With HSE, we obtain for a hydrogen vacancy in ZnC6H2O4N2·2H2O (P-1) (2i position, fractional coordinates 0.2, 0.75, 0.64) (remark: further charges may be stable) a (+1/0) level relative to the valence band maximum of 0.59 eV, a (+1/0) level's depth below the conduction band minimum of 3.01 eV, a (0/-1) level relative to the valence band maximum of 3.58 eV and a (0/-1) level's depth below the conduction band minimum of 0.02 eV. With DD-RSH-CAM, we obtain for interstitial magnesium in cubic diamond (carbon) (remark: further charges may be stable) a (+2/+1) level relative to the valence band maximum of 2.50 eV, a (+2/+1) level's depth below the conduction band minimum of 3.08 eV, a (+1/0) level relative to the valence band maximum of 3.25 eV and a (+1/0) level's depth below the conduction band minimum of 2.32 eV. Calculations on an oxygen vacancy in Ca3(PO4)2 (tricalcium phosphate) (R-3m) (18h site at (0.16, 0.84, 0.57)) with HSE (remark: further charges may be stable) yield a (+2/0) level relative to the valence band maximum of 3.53 eV and a (+2/0) level's depth below the conduction band minimum of 3.95 eV. With r2SCAN with HSE06 band edges, we obtain for an oxygen vacancy in rhombohedral samarium oxyfluoride (remark: further charges may be stable; 4f levels left out) a (-1/-2) level relative to the valence band maximum of 5.71 eV and a (-1/-2) level's depth below the conduction band minimum of 0.53 eV. Calculations on a complex of substitutional oxygen on the sulfur site and interstitial hydrogen in 2H-tungsten disulfide (P6_3/mmc) with r²SCAN yield a (+1/0) level relative to the valence band maximum of 0.95 eV. Calculations on substitutional germanium on the arsenic site in orthorhombic zinc monoarsenide with DD-RSH-CAM yield a (0/-1) level relative to the valence band maximum of 0.00 eV and a (0/-1) level's depth below the conduction band minimum of 0.86 eV. Calculations on O vacancy in Ca5(BO3)3F (Cm) (site 4b at 0.43 0.23 0.24) with HSE (remark: further charges may be stable) yield a (+2/+1) level relative to the valence band maximum of 3.07 eV, a (+2/+1) level's depth below the conduction band minimum of 2.97 eV, a (+1/0) level relative to the valence band maximum of 3.43 eV and a (+1/0) level's depth below the conduction band minimum of 2.61 eV. Calculations on Mg on Lu's site in Lu2Sn2O7 (Fd-3m) with r2SCAN with HSE06 band edges yield a (0/-1) level relative to the valence band maximum of 0.80 eV and a (0/-1) level's depth below the conduction band minimum of 3.62 eV. With HSE, we obtain for substitutional antimony on the germanium site in scheelite-type hafnium germanate (remark: further charges may be stable) a (+1/-1) level relative to the valence band maximum of 4.20 eV and a (+1/-1) level's depth below the conduction band minimum of 2.05 eV. With r2SCAN with HSE06 band edges, we obtain for a titanium vacancy in cubic STO (Pm-3m) (remark: The perfect crystal gains by a distortion that a defect or a carrier set off in another calculation, so it is probably unstable at 0 K, and these numbers are for the undistorted form) a (+2/+1) level relative to the valence band maximum of 0.77 eV, a (+2/+1) level's depth below the conduction band minimum of 2.57 eV, a (+1/0) level relative to the valence band maximum of 1.06 eV, a (+1/0) level's depth below the conduction band minimum of 2.28 eV, a (0/-4) level relative to the valence band maximum of 1.07 eV and a (0/-4) level's depth below the conduction band minimum of 2.27 eV. Calculations on interstitial hydrogen in 2H-gallium antimonide with HSE yield a (+1/-1) level relative to the valence band maximum of 0.30 eV and a (+1/-1) level's depth below the conduction band minimum of 0.44 eV. Calculations on a tantalum vacancy in Sr2TaN3 (C2/c) with r2SCAN with HSE06 band edges yield a (-4/-5) level relative to the valence band maximum of 2.83 eV and a (-4/-5) level's depth below the conduction band minimum of 0.69 eV. With HSE, we obtain for substitutional nitrogen on the oxygen site in anti-K2NiF4-type Ca4Bi2O a (0/-1) level relative to the valence band maximum of 0.00 eV and a (0/-1) level's depth below the conduction band minimum of 1.43 eV. With r2SCAN with HSE06 band edges, we obtain for a zinc antisite on the germanium site in LiNbO3-type zinc metagermanate (R3c) (remark: further charges may be stable) a (-1/-2) level relative to the valence band maximum of 1.36 eV and a (-1/-2) level's depth below the conduction band minimum of 2.32 eV. With r2SCAN with HSE06 band edges, we obtain for a gallium interstitial in InGa2N3 (Cmc2_1) a (+1/0) level relative to the valence band maximum of 2.15 eV and a (+1/0) level's depth below the conduction band minimum of 0.02 eV. Calculations on Li on Ca's site in Ca4(CN2)N2 (Pnma) (site 4c at 0.11 0.25 0.17) with HSE (remark: further charges may be stable) yield a (+3/-1) level relative to the valence band maximum of 0.64 eV and a (+3/-1) level's depth below the conduction band minimum of 2.14 eV. Calculations on a bismuth antisite on the strontium site in SrBi6O4(PO4)4 (P-1) with HSE yield a (+1/-1) level relative to the valence band maximum of 3.97 eV and a (+1/-1) level's depth below the conduction band minimum of 0.96 eV. Calculations on substitutional lithium on the magnesium site in MgPd2PtO6 (Cmmm) with HSE yield a (0/-1) level relative to the valence band maximum of 0.01 eV and a (0/-1) level's depth below the conduction band minimum of 0.48 eV. With r2SCAN+rVV10 with HSE06 band edges, we obtain for substitutional oxygen on the arsenic site in Ca5Sn2As6 (Pbam) (4h site at (0.07, 0.39, 0.5)) a (+1/-1) level relative to the valence band maximum of 0.63 eV and a (+1/-1) level's depth below the conduction band minimum of 0.17 eV. With HSE, we obtain for an oxygen vacancy in K2ZrGe2O7 (C2/c) (atomic position 4e: 0, 0.14, 0.25) a (+2/0) level relative to the valence band maximum of 2.83 eV and a (+2/0) level's depth below the conduction band minimum of 3.11 eV. Calculations on Pr vacancy in BaPr2Sc2O7 (P42/mnm) with HSE (remark: further charges may be stable; 4f levels left out) yield a (+3/+1) level relative to the valence band maximum of 0.34 eV, a (+3/+1) level's depth below the conduction band minimum of 4.83 eV, a (+1/0) level relative to the valence band maximum of 1.06 eV, a (+1/0) level's depth below the conduction band minimum of 4.12 eV, a (0/-1) level relative to the valence band maximum of 1.41 eV and a (0/-1) level's depth below the conduction band minimum of 3.76 eV. With r2SCAN+rVV10 with HSE06 band edges, we obtain for a gallium vacancy in GaAl2Sb3 (Cc) (remark: further charges may be stable) a (+1/-1) level relative to the valence band maximum of 0.29 eV, a (+1/-1) level's depth below the conduction band minimum of 1.30 eV, a (-1/-2) level relative to the valence band maximum of 0.52 eV, a (-1/-2) level's depth below the conduction band minimum of 1.07 eV, a (-2/-3) level relative to the valence band maximum of 0.78 eV and a (-2/-3) level's depth below the conduction band minimum of 0.81 eV. Calculations on interstitial hydrogen in double perovskite Ba2InSbO6 with HSE yield a (+1/0) level relative to the valence band maximum of 2.62 eV and a (+1/0) level's depth below the conduction band minimum of 0.00 eV. With r²SCAN, we obtain for a complex of a substitutional gallium impurity and a vacancy in diamond cubic silicon a (+1/0) level relative to the valence band maximum of 0.11 eV and a (0/-1) level relative to the valence band maximum of 0.44 eV.